First-principles data

crystal	space group	system	method	remark	thermoelectric power at 900 K and a carrier density of 1e+18 cm⁻³ [μV/K]	thermoelectric power at 900 K and a carrier density of 1e+19 cm⁻³ [μV/K]	thermoelectric power at 900 K and a carrier density of 1e+20 cm⁻³ [μV/K]	thermoelectric power at 900 K and a carrier density of 1e+21 cm⁻³ [μV/K]
Ag3SbS3 (silver orthothioantimonite)	P21/c	holes	HSE06+SOC	-	745	546	349	158
CaSiTeO6	P312	electrons	r²SCAN+SOC	-	-572	-375	-189	-59
Pt2Sc2O7	Fd-3m	holes	HSE06+SOC	-	837	639	440	241
C2H5KN3O4PS	P-1	holes	r²SCAN+SOC	The holes are so heavy that they may hop rather than move in bands, which the calculation assumes	815	616	418	216